Calculated properties

crystal & symmetry & method & smallest direct bandgap in single-shot GW (G₀W₀) with spin–orbit effects [eV] & calculated energy difference between the lowest direct and fundamental quasiparticle gaps (G₀W₀ including spin–orbit coupling) [eV] \\
\hline
AlGe$_2$AsO$_8$ & C2/c & G0W0 from r2SCAN (with r2SCAN's spin-orbit coupling added) & 4.91 & 0.00 \\
Al$_3$ScTe$_6$ & P$\bar{3}$1c & G0W0 from r2SCAN (with r2SCAN's spin-orbit coupling added) & 2.57 & 0.00 \\